First-principles data

| crystal | symmetry | case | method | remark | result |
|---|---|---|---|---|---|
| amorphous ternary oxide containing indium and zinc in a mole ratio of 2 to 1 | - | O atom (neighbours In at 2.08 Å (which has 5 O), In at 2.12 Å (6 O), In at 2.18 Å (6 O)), quenched structure 8, no defects, broadening of 1 eV, energy axis shifted so the ZnO peak matches experiment | LAK with a full core hole on r2SCAN geometries | not checked against measurements; a learned potential made the glass | peak cross-section of the O K-edge absorption (1st of 2 peaks) 0.96 Mb; peak cross-section of the O K-edge absorption (2nd of 2 peaks) 0.64 Mb |
| sapphire (Al$_2$O$_3$) | - | (Mg$_{\mathrm{Al}}$ + Cu$_{\mathrm{i}}$) complex, lowest-energy configuration for each charge state | r²SCAN | not checked against measurements | lowest principal value of the elastic dipole (positive if it expands the crystal) (charge 0) 18.2 eV; middle principal value of the elastic dipole (positive if it expands the crystal) (charge 0) 18.2 eV; highest principal value of the elastic dipole (positive if it expands the crystal) (charge 0) 27.7 eV |
| MoO$_2$Cl$_2$* → MoOCl$_2$* + O* over Si-terminated Mo$_3$Si(110) in the presence of 3.7 N(CH$_3$)$_2$ per nm² | - | 1.35 nm² of surface per periodic cell | optB88-vdW//rev-vdW-DF2 | the same calculation in rev-vdW-DF2 missed its lab check on clean surfaces' barriers; the layer rearranges into a higher form than its reference, and a lower one may exist; the search may have missed a lower arrangement of the layer | activation barrier from the adsorbed reactant 0.56 eV; energy of the transition state relative to the gas-phase reactant -1.97 eV; energy of the transition state less that on the clean surface, both relative to the gas 0.28 eV |
| bare InP(110) | - | reaction NH3(g) → NH2* + H* (dissociative adsorption; NH2 goes to the In atom and H to the P atom) at two bonded surface atoms (bare In and bare P), calculated in a cell of 1.47 square nanometers | r2SCAN+rVV10 | its k-points omit Γ, so the gap may be too wide | highest occupied level of the slab (before the step, relative to vacuum) -5.61 eV; lowest unoccupied level of the slab (before the step, relative to vacuum) -3.66 eV |
| the reaction HfCpCl3* + H* → HfCpCl2* + HCl* on Si-terminated HfSi(210) (axes b < c < a) | - | - | rev-vdW-DF2 | this method missed its lab check; a reactant or product has no intact minimum | activation barrier from the separately adsorbed reactants 2.00 eV |
| vitreous Al$_3$O$_3$N | - | reaction Al-O + NH3 → Al-NH2 + H-O of one molecule with one Al-O bond, single representative site, d(Al–O) = 1.77 Å, attacked Al coordination: 3 O + 1 N, leaving O coordination: 3 Al, ∠Al–O–Al = 112° and 114° to the breaking bond | r2SCAN+rVV10 | barely checked against measurements; a learned potential made the glass; other bonds change too; probably about 0.2 eV too low, to judge by coupled cluster on molecules; the search is unsure in glasses with a metal; includes the molecule's move from another atom, where it may react more easily; the attacked bond doesn't fully break; a higher saddle may lie on the way | activation barrier (from the molecule's lowest state beside the bond) 2.47 eV |
| lateral Bi diffusion within the coincidence-lattice interface of Cu(111) on N-terminated TiN(111) | - | commensurate 4:3 interface supercell, rotated 30°, TiN strained -2.4%/-2.4% | PBEsol | the same calculation in r2SCAN missed its lab check; an idealized interface | migration barrier of the pair of substitutional Bi and a vacancy on Cu sites (along [-101]) 1.25 eV; migration barrier of the pair of substitutional Bi and a vacancy on Cu sites (along [1-21]) 1.25 eV |
| bulk fcc Cu without defects | - | mode I loading normal to (410) at 0 K, fixed cross-section, no shear, slip suppressed by the minimum cell size, tension positive | PBEsol | - | normal stress (at 18% strain) 22.3 GPa; normal stress (at 21% strain) 23.7 GPa; normal stress (at 24% strain) 24.7 GPa; normal stress (at 27% strain) 25.4 GPa; normal stress (at 30% strain) 25.9 GPa; normal stress (at 33% strain) 26.0 GPa |
| otherwise Cl-covered Ge(001)-2×1 | - | reaction SiH3Cl(g) → SiH3* + Cl* (dissociative adsorption) at the two atoms of one dimer (bare Ge and bare Ge), 2.56 nm² cell | RPBE//r2SCAN+rVV10 | r2SCAN+rVV10 missed its lab check on barriers | activation barrier (from the adsorbed state) 0.74 eV; transition-state energy (relative to the separated reactants) 0.68 eV; reverse barrier 1.26 eV |
| reactant complex of the gas-phase ligand exchange Ta(N(CH3)2)5 + AlH(CH3)2 → TaH(N(CH3)2)4 + Al(N(CH3)2)(CH3)2 | - | calculated as a singlet | ωB97M-V//ωB97X-D3(BJ) | not checked against measurements | enthalpy at 298 K relative to the separated reactants -91.2 kJ/mol |
| tetragonal Ta$_4$N$_5$ | No. 87 | diffusion of interstitial C, via a kick-out step in which C replaces a lattice N atom | r2SCAN+rVV10 on rescaled r2SCAN geometries | not checked against measurements | migration barrier for diffusion along [001] (without zero-point energy) 3.12 eV; migration barrier for diffusion along [001] (with zero-point energy from r2SCAN) 3.07 eV |
| crystalline SiGe (F-43m) containing 6.25 Se_Si impurities per hundred Si sites (1.5×10²¹ cm⁻³) | - | ordered alloy, periodic dopants (q = 0, site sym. -43m), undoped r2SCAN cell, w/o SOC | LAK on r2SCAN geometries | not checked against measurements; its carriers are neither clearly free nor bound | energy of the conduction valley at L relative to the band edge (undoped host) 0.450 eV |
| amorphous In-Zn oxide (In:Zn = 1:1) | - | In atom (bonded to 5 O and 1 H; to 6 O without the defect; 2.08 Å from the defect) at an O vacancy holding one H (charge +1; as H on metal; the missing O was bonded to 2 In and 2 Zn; nearest metals Zn at 1.9 Å, In at 2.1 Å, Zn at 2.6 Å, In at 3.0 Å and In at 3.6 Å) | r²SCAN | such values missed their lab check, which had only other elements; a learned potential made the glass | quadrupole coupling C_Q of ¹¹⁵In 195 MHz; field-gradient asymmetry η 0.57 |
| hydroxyl-terminated wurtzite ZnO(0001) with bridging OH at a surface density of 5.6 nm⁻² | - | surface Zn atom (bonded to 3 O, and to O of the adsorbate; 1.3 Å below the adsorbate-free surface's top heavy atom) beside intact adsorbed H2O, θ = 0.92 nm⁻² | r2SCAN ΔSCF on r2SCAN+rVV10 geometries | the slab has an unscreened polarization field; the slab's own field lowers the top's lines by roughly 0.2 eV against the substrate's; a bond of the surface opens | core-level Zn 2p3/2 binding-energy shift (relative to the substrate's own line) 0.37 eV; initial-state part of the Zn 2p3/2 shift (relative to the substrate's own line) 0.11 eV |
| prereaction complex for the ligand exchange WBr5(g) + Al(C2H5)3(g) → W(C2H5)Br4(g) + Al(C2H5)2Br(g) | - | doublet | ωB97X-D3(BJ) | - | entropy at 298 K and 1 bar relative to the separated reactants -191.0 J/(mol K); total Hirshfeld charge on the first reactant's atoms 0.32 e; net spin population on the first reactant's atoms 0.99 |
| amorphous phase of In-Ga-Zn-O with 10:1:1 cation stoichiometry | - | hydroxyl's O at interstitial H (charge +1) | r2SCAN with a full core hole | such values missed their lab check; a learned potential made the glass; some sites aren't minima in HSE06; some sites include a lasting rearrangement of the glass | onset of the O K-edge absorption (where the cross-section reaches 0.25 Mb, with 1 eV broadening, calibrated to ZnO's measured peak, mean over the 13 sites where it's bonded to 3 In) 533.26 eV; centroid of the O K-edge absorption (over 528 to 548 eV, with 1 eV broadening, calibrated to ZnO's measured peak, mean over 28 sites) 539.29 eV; centroid of the O K-edge absorption (over 528 to 548 eV, with 1 eV broadening, calibrated to ZnO's measured peak, lowest of 28 sites) 538.80 eV; centroid of the O K-edge absorption (over 528 to 548 eV, with 1 eV broadening, calibrated to ZnO's measured peak, highest of 28 sites) 539.94 eV; scatter (1σ) of the centroid of the O K-edge absorption (over 28 sites) 0.30 eV; centroid of the O K-edge absorption (over 528 to 548 eV, with 1 eV broadening, calibrated to ZnO's measured peak, mean over the 6 sites where it's bonded to 2 In) 539.21 eV |
| rutile TiO2 | P42/mnm | Al on Ti's site next to Ga on Ti's site, charge -1, spin 1/2, about C1 symmetry, nucleus: O with 1 Al at 1.96 Å, 1 Ga at 2.06 Å and 1 Ti at 2.19 Å, with the most spin | HSE06 | this charge is never the stable one | principal ¹⁷O hyperfine value (smallest in size) 77.3 MHz; principal ¹⁷O hyperfine value (middle in size) 79.2 MHz; principal ¹⁷O hyperfine value (largest in size) -318 MHz; core-polarization part of the isotropic ¹⁷O hyperfine coupling 113 MHz |
| zinc-blende ZnSe | F-43m | B on Se's site, charge -1, 2 unpaired electrons, no free-carrier scattering, 1e20 defects/cm³, 300 K, relaxation-time approximation | HSE06 (partly with r2SCAN force constants) + T-matrix and Boltzmann transport | the same calculation in r2SCAN missed its lab check on dopants that give free carriers; the defect's scattering is probably a little low; leaves out scattering by the defect's spin or reorientation; from a small supercell, whose images affect the defect strongly | phonon frequency (below which 50% of the heat is carried) 1.2 THz; phonon mean free path (below which 50% of the heat is carried) 130 nm |
| adatom of silicon on the (111)-oriented platinum surface | - | silicon in the energetically favored site, area density 2.1 nm⁻² | r2SCAN+rVV10 on rescaled rev-vdW-DF2 geometries | the same calculation in rev-vdW-DF2 missed its lab check on pure metals | adsorption energy (Si taken from solid Si, negative if exothermic) -1.72 eV |
| P_C–H complex near the SiO$_2$/4H-SiC(11$\bar{2}$0) interface | - | d = 2.1 Å into 4H-SiC from interface 1 | HISS | one site in one model; a metastable level in HSE06; its depth differs with its charge; the same calculation in HSE06 missed its lab check | transition level above valence band of 4H-SiC (+1/0) 1.14 eV |
| a-SiO$_2$ with a free-OH surface coverage of 1.4 groups/nm² | - | etch step (*O)SiF3 + HF(g) + H2O(g) → *OH + H2O(g) + SiF4(g) (HF breaking the last Si-O back bond, with H2O as the proton's relay; once the site has reacted with 2 HF), Si site with initial Si-F bond lengths of 1.56, 1.57 and 1.58 Å and Si-O of 1.59 Å, cleavage of the 1.59 Å bond, 1.45 nm² surface cell | rev-vdW-DF2//r2SCAN+rVV10 | r2SCAN+rVV10 missed its lab check on barriers; one patch of a glass that a learned potential made; one site of one small amorphous model; the surface is metastable, as it has a lower form | activation barrier (from the adsorbed state) 0.47 eV; transition-state energy (relative to the separated reactants) -0.76 eV; reverse barrier (from the adsorbed products) 0.32 eV; overall barrier (largest rise from any state to a later one, desorption included) 1.21 eV |
| amorphous In-Ga-Zn oxide (In:Ga:Zn = 1:1:4) | - | O atom (bonded to 1 In and 3 Zn at 1.93 to 2.46 Å), defect-free, quenched sample 5 | LAK on r2SCAN geometries | such values missed their lab check; a learned potential made the glass | quadrupole coupling C_Q of ¹⁷O -1.32 MHz |
| bare m-HfO$_2$(001) surface | - | ordered monolayer of the thiol C6H5F9S (R-SH → RS* + H*, R = 1H,1H,2H,2H-perfluorohexyl, H* on a surface anion), areal density 3.79 nm⁻², 1-molecule supercell | rev-vdW-DF2 | this kind of calculation missed its lab check | monolayer thickness (from the uncoated surface's top atom to the molecules', not counting H) 8.6 Å |
| vacuum-separated Hf$_{0.5}$Zr$_{0.5}$O$_2$ (010) slab containing 5 cation layers and constructed from the monoclinic structure (space group P21/c) | - | alternating Hf and Zr planes, bare surfaces | r2SCAN+rVV10 | not checked against measurements | mean cation Bader charge in cation layer 1 (counted from the surface, mean of both faces) 2.62 e; mean cation Bader charge in cation layer 2 (counted from the surface, mean of both faces) 2.65 e; mean cation Bader charge in cation layer 3 (counted from the surface, mean of both faces) 2.66 e |
| amorphous In-Ga-Zn oxide (In:Ga:Zn = 2:1:3) | - | O atom (neighbours Ga at 1.78 Å (which has 4 O), Zn at 1.88 Å (4 O), Zn at 1.97 Å (4 O)), defect-free, quenched sample 7 | LAK ΔSCF on r2SCAN geometries | not checked against measurements; a learned potential made the glass | core-level O 1s binding-energy shift (relative to its element's mean in the defect-free film) -0.23 eV |
| clean hexagonal La$_2$O$_3$(0001) surface | - | reaction La* + 3 HCl(g) + pyridine(g) → La vacancy holding 3 H + LaCl3(py)(g) (py = pyridine) at a top La atom (originally bonded to 6 O), simulation cell with a 1.20 nm² cross-section parallel to the surface | rev-vdW-DF2//r2SCAN+rVV10 | not checked against measurements | overall reaction energy per atom removed -2.19 eV |
| gaseous GaMe2(iPr-amd) | - | name: (N,N'-diisopropylacetamidinato)dimethylgallium | r2SCAN-D4//ωB97X-D3(BJ) | not checked against measurements; the ion is at best metastable | anion vertical detachment energy 0.39 eV |
| loss of a C atom from CHC* to the Ir(100) surface, leaving CH* + C* | - | - | harmonic transition-state theory on rev-vdW-DF2 | this method missed its lab check on barriers | log10 of the forward rate constant in s⁻¹ (200 °C) -0.8; log10 of the forward rate constant in s⁻¹ (300 °C) 1.6; log10 of the forward rate constant in s⁻¹ (400 °C) 3.3; log10 of the backward rate constant in s⁻¹ (300 °C, per site at unit coverages) -4.0 |
| N(CH$_3$)$_2$-precovered Mo(110) (4.5 N(CH$_3$)$_2$ per nm²) with adsorbed CH$_3$CHOH | - | 1.12 nm² of surface per periodic cell | optB88-vdW//rev-vdW-DF2 | the same calculation in rev-vdW-DF2 missed its lab check on clean surfaces; the layer rearranges into a higher form than its reference, and a lower one may exist | formation energy (against CH4(g), H2O(g) and H2(g)) 1.73 eV; change in adsorption energy from the clean surface (positive if weaker) 0.76 eV |
| amorphous phase of In-Ga-Zn-O with 1:2:1 cation stoichiometry | - | Zn atom (bonded to 5 O; to 4 O without the defect; 2.61 Å from the defect) at interstitial H (charge -1; as a hydroxyl; nearest metals In at 2.5 Å, Zn at 2.6 Å, In at 2.7 Å, In at 2.7 Å and Zn at 2.8 Å) | LAK on r2SCAN geometries | such values missed their lab check; a learned potential made the glass; it may ionize in a larger cell; metals trap two of the electrons, and in HSE06 such forms are almost never as stable as charge +1; includes a lasting rearrangement of the glass; the sign means little, as η is near 1 | quadrupole coupling C_Q of ⁶⁷Zn -15.7 MHz |
| hexagonal TaN | No. 189 | Be$_{\mathrm{i}}$ center | optB86b-vdW on r2SCAN geometries | not checked against measurements; may not be converged with the cell's size | solution energy (against bulk Be) 4.66 eV |
| solution-phase oxidation of the Ge-Ge linkage of GeH(GeH$_3$)(OH)-GeH$_3$ (a molecular cluster representing germanium) by CH3C(O)OOH together with HF in water | - | +3 explicit H2O, [preassociated etchant] = 1 M, stepwise oxidation | ωB97M-V/C-PCM//B3LYP-D4 | this method missed its lab check; B3LYP-D4 and ωB97M-V disagree, so the saddle may be misplaced; probably too high, as this functional overestimates saddles with a long O-O bond; ωB97M-V's barriers for Ge and SiGe are far above those from measured etch rates | Gibbs energy barrier at 25 °C (largest rise from the reactants or any minimum reached first) 120.0 kJ/mol; log10 of the Eyring rate per bond in s⁻¹ (25 °C, 1 mol/L of preassociated etchant) -8.2 |